## MoSSe, atomically thin sheet, under an in-plane biaxial strain of +3%
HSE06@PBE results
computed band-gap energy: 1.45 eV

## ordered Sc0.5Al0.5BN2 (space group P1), 67% unlike-species pairs, P1 ordering
HSEsol results
remark: doubtful: the cells may differ in a second way, such as a distortion that only some of them made, so their differences needn't come from the stated change
computed band-gap energy: 3.23 eV

## trigonal Mg3Sb2, (10-10) in-plane biaxial strain of -1%
LDA (VWN) results
computed band-gap energy: 0.00 eV
experiment: unstrained Mg3Sb2 (hexagonal, P-3m1): band gap 0.82 eV

## ordered In0.5Ga0.5S0.5Se0.5 (space group P3m1), (0001) in-plane biaxial strain of +1.5%
PBE+D3(BJ) results
computed band-gap energy: 0.52 eV

## C (space group Fd-3m)
PBEsol+D3(BJ) results
computed band-gap energy: 4.06 eV
experiment: band gap 5.45 eV (diamond, undoped)

## Al3PAsSb (space group Imm2)
hybrid DFT (HSE06) results
computed band-gap energy: 1.75 eV

## Na2H2OSe (space group Pm)
DFT (LDA) results
computed band-gap energy: 2.14 eV

## AgCu3Ni2Sn2 (space group Amm2), (010) in-plane biaxial strain of +1.5%
DFT (r2SCAN) results
computed band-gap energy: 0.00 eV

## ordered Mg0.5Zn0.5S0.5Se0.5 (space group P3m1), constrained to the CdZnSSe lattice
DFT (r2SCAN) results
computed band-gap energy: 2.15 eV

## SnSe2O6 (space group Pa-3), +0.75% uniaxial deformation along [001]
HSE06@PBE results
remark: doubtful: the step to a band edge, which was taken from another method's bands, may not hold here
computed band-gap energy: 4.67 eV

## KCaBr2I (space group Pmma)
HSE06@PBE results
computed band-gap energy: 4.21 eV

## PdTaNbS6, sheet, +3% uniaxial strain along a shortest lattice vector
DFT-PBEsol results
computed band-gap energy: 0.00 eV

## AlN, sheet
DFT-PBEsol results
computed band-gap energy: 2.96 eV

## LiGaF4 (space group P-43m)
HSE06@PBE results
computed band-gap energy: 7.96 eV

## SiSn (space group Cm)
PBE0 results
computed band-gap energy: 1.10 eV

## Ti4AlN3 (space group P63/mmc), +0.8% biaxial strain in the (0001) plane
DFT-PBEsol results
computed band-gap energy: 0.00 eV
experiment: unstrained Ti4AlN3 (P63/mmc): band gap 0 eV (a metal, no gap)

## kieserite-type MgH2SeO5 (space group C2/c), +3% uniaxial deformation along [010]
HSE06@PBE results
computed band-gap energy: 5.39 eV

## Sn3GeO8 (space group Cmmm)
DFT-PBE results
computed band-gap energy: 0.64 eV

## YPbPSe (space group P4/mmm), constrained to the YPbPS lattice
DFT (LDA) results
computed band-gap energy: 0.00 eV

## K3BaSe2Br (space group P4/mmm)
GW (G0W0@PBE) results
computed band-gap energy: 2.12 eV

## Si5Ge7 (space group Cm), at 1 GPa
HSE06@PBE results
computed band-gap energy: 0.78 eV

## Mg2ZnCl6 (space group C2/m), (100) in-plane biaxial strain of -1%
PBE+D3(BJ) results
computed band-gap energy: 4.67 eV

## rock-salt LiCl (space group Fm-3m), at 3 GPa
mBJ results
computed band-gap energy: 8.63 eV
experiment: LiCl (NaCl structure, Fm-3m) at ambient pressure: band gap 9.5 eV (approximate value)

## CaFe2ZrO6 (space group R32)
BLYP results
computed band-gap energy: 0.00 eV

## Co3Sn3Si (space group Cm), (001) in-plane biaxial strain of -1%
DFT (LDA) results
computed band-gap energy: 0.00 eV

## LaYO3 (space group P-3m1), (0001) in-plane biaxial strain of +2.4%
HSE06@PBE results
computed band-gap energy: 5.48 eV

## ordered Na2Mo0.5W0.5O4 (space group F-43m), under uniaxial strain of +2.4% in the [110] direction, other dimensions fixed
HSE06@PBE results
computed band-gap energy: 6.33 eV

## PbHgAsBr (space group R3m)
hybrid DFT (HSE06) results
computed band-gap energy: 1.57 eV

## ScIn2Al3N6 (space group P3m1)
HSEsol results
computed band-gap energy: 1.76 eV

## GeSi2O6 (space group C222), at 8 GPa
HSE06@PBE results
computed band-gap energy: 6.70 eV

## Hf2SnS3Se3, atomically thin sheet
hybrid DFT (HSE06) results
computed band-gap energy: 1.37 eV

## VCuCl2F (space group P2/m)
HSEsol results
remark: not the ground state
computed band-gap energy: 2.18 eV